First-principles data

hybrid DFT (HSE06) predicts that Cs₂SrZn₂Se₂S₂ (C2/m) (remark: doubtful: it includes the strain energy of another functional's geometry) has an alloy formation enthalpy from the C2/m parent compounds Cs₂SrZn₂Se₄ and Cs₂SrZn₂S₄ of -5.725 meV/atom.